Simulation summary

[MS-B86bl] MnCo2Al3 intermetallic (P4/mmm, #123): net magnetic moment μ = 0.27 μB per atom
[PBEsol] zinc rhodium telluride (ZnRhTe) (F-43m, #216): mean density of states in a window of roughly ±0.2 eV centred on EF = 0.469 states/eV per atom, average band velocity magnitude at EF = 6.350 10⁵ m/s, GH = 21.62 GPa, E_Hill = 61.23 GPa, elastic modulus C11 = 147.1 GPa, elastic modulus C12 = 108.4 GPa
[r2SCAN] Sc2Pt3Pd3 intermetallic (Pmmm, #47): reflectance R at λ = 589 nm = 59.05 %, RI at 589 nm = 5.416, imaginary refractive index (589 nm) = 3.427, imaginary refractive index (193 nm) = 1.996
[PET-OMat-S (machine-learned potential)] Ti4VNbSi2C8 (Pm, #6): volume per atom = 12.4 Å3/atom
[r2SCAN] SiSn (P63mc, #186) (remark: without LO-TO splitting): highest Γ-point phonon frequency = 349 cm^-1
[r2SCAN] γ-Ni, +1.5% biaxial strain parallel to (110): net magnetic moment μ = 0.70 μB per atom; vs experimental value: unstrained Ni (Fm-3m): saturation moment per atom = 0.62 μB (ground state)
[PBEsol] lithium lutetium sulfide (LiLuS2) (R-3m, #166), -3% biaxial strain parallel to (0001): electron effective mass m* = 0.38 m_e
[PBEsol] InAl4As4Sb (I-4m2): electron effective mass m* = 0.09 m_e